formula; space group; functional; result
MgMnF6; P-31c, No. 163; r²SCAN+U; ab-plane effective electron mass 40 m_e
Ba2ZnAs2; Cmc21, No. 36; r²SCAN+rVV10; "electron effective mass along c 0.38 m_e; electron effective mass along [100] 0.49 m_e; me* along b 2.1 m_e"